formula  symmetry  system  experimental value  theory  remark  result
Zr3TiN4  P-1, No. 2  neutral Zr monovacancy (VZr) (site 2 of 2), 32-atom host supercell, chemical potentials taken from the elemental phases  -  DFT (LDA)  doubtful: it includes the strain energy of another functional's geometry  ΔE_f 3.77 eV
Ag6Cu  R-3m, No. 166  neutral Ag monovacancy (VAg) (site 3 of 3), 28-atom supercell, Ag-rich conditions  -  PET-OMat-S (machine-learned potential)  -  ΔE_f 0.65 eV
SrPdSi3  I4mm  -  -  PET-OMAD-S (machine-learned potential)  -  lowest optical-branch frequency at the BZ center (negative for an imaginary mode) 122.6 cm⁻¹
Cs2HgI4  P2_1, No. 4  Br substituting for I (BrI) (site 3 of 4), 1 of 16 replaced  -  DFT-r2SCAN  -  lattice parameter along the a axis 7.998 Å; lattice parameter b 8.432 Å; c-axis lattice parameter 11.04 Å; d_avg (doped site to nearest atom) 2.709 Å; volumetric strain based on volume per atom -1.235 %
Pb5S2SeTe2(010)  Imm2, No. 44  6.2 Å thick film  -  HSEsol  -  theoretical band gap 1.73 eV
chalcopyrite CuGaSe2  -  Pt substituting for Cu (PtCu), 25% Pt doping  undoped CuGaSe2 (chalcopyrite, I-42d): band gap 1.63 eV (298 K, one of two listed values)  DFT-HSE06  -  theoretical widest gap in the density of states around E_F 0.400 eV; theoretical E_gap (HOMO-LUMO) 0.000 eV
CrPt2Pd  P4/mmm, No. 123  -  -  PBEsol+DMFT  -  max. long-lived d moment (PM state) 3.520 Bohr magnetons; maximum equal-time d-shell moment 3.764 Bohr magnetons
SnSi7C8  C2  neutral C interstitial, 48-atom cell  -  M06-HF  -  theoretical E_gap (HOMO-LUMO) 5.910 eV